Calculated properties

| Compound | Space group | System | Method | Remark | Result | experiment |
|---|---|---|---|---|---|---|
| Ga2PAs | P-4m2, #115 | same cell size and shape as Al2PAs | r2SCAN | - | calculated Eg (direct) 1.508 eV | GaP0.5As0.5 (alloy, F-43m): smallest direct gap = 2.04 eV (polycrystal, 1e+17 carriers per cm³, 300 K, electroreflectance) |
| Sn3SSeTe | P3m1, #156 | - | PET-MAD-S 1.6 (machine-learned potential) | without LO-TO splitting | highest phonon wavenumber at q = 0 (without LO–TO splitting) 184 1/cm | - |
| WMoO6 | P4mm, #99 | -1.2% uniaxial deformation along [110] | PET-OMat-S (machine-learned potential) | - | energy difference ΔE with respect to the unstrained lattice 3.056 meV/atom; axial stress under uniaxial loading (tensile positive) -5.637 GPa | - |
| CuC5N3H4S | P2_1, #4 | ε_biax = -1% in the (001) plane | PBE+D3(BJ) | doubtful | harmonic average of the effective mass of holes over crystal directions 1.389 m_e | - |